| Compound | Space group | Case | Functional | Remark | Result |
|---|---|---|---|---|---|
| fluorinated α-Al2O3(0001) with 15.3×10¹⁴ F/cm² | - | ligand transfer F* + Ga(CH3)3 → CH3* + GaF(CH3)2, which hands CH3 to a top Al atom (originally bonded to 3 O and 3 F), in-plane supercell area: 1.37 nm2 | HSE06-D3(BJ)//r2SCAN+rVV10 | r2SCAN+rVV10 missed its lab check on barriers; other bonds change too | reverse barrier from the adsorbed products 0.38 eV; overall barrier including desorption (largest rise from any state to a later one) 2.00 eV |
| TiN | Fm-3m | I migration by the interstitial mechanism, at rest I takes a site of N and pushes that atom out, at the highest saddle for diffusion in three dimensions, I next to 3 N and 3 Ti, host N/Ti displaced off the lattice sites | DFT-r2SCAN | - | shortest iodine-nitrogen distance 2.01 Å; shortest iodine-titanium distance 2.38 Å; off-center displacement of I from the vacancy at the nearest ideal Ti site 1.18 Å; d(I–nearest vacant N site) 1.3 Å |